## InY2Pd3 in P4/mmm
PET-OMat-S (machine-learned potential) results
C44: 33.14 GPa
isotropic Poisson ratio (VRH): 0.342
polycrystalline P-wave velocity: 4.021 km/s
speed of sound (shear waves, polycrystal): 1.969 km/s
Debye temperature from elastic constants: 240.7 K

## Zn2SnSiSb4 in I-4
PET-OMAD-S (machine-learned potential) results
C44: 33.90 GPa
isotropic Poisson ratio (VRH): 0.286
polycrystalline P-wave velocity: 3.933 km/s
speed of sound (shear waves, polycrystal): 2.153 km/s
Debye temperature from elastic constants: 232.7 K

## Cd4ZnS4Se in R3m
Stillinger-Weber (force field) results
C44: 37.01 GPa
isotropic Poisson ratio (VRH): 0.240
polycrystalline P-wave velocity: 4.894 km/s
speed of sound (shear waves, polycrystal): 2.862 km/s
Debye temperature from elastic constants: 325.7 K

## In5N4P in I-4m2
MACE-MPA-0 (machine-learned potential) results
C44: 39.53 GPa
isotropic Poisson ratio (VRH): 0.349
Vickers hardness HV from an empirical formula: 4.889 GPa
polycrystalline P-wave velocity: 4.764 km/s
speed of sound (shear waves, polycrystal): 2.295 km/s
Debye temperature from elastic constants: 293.9 K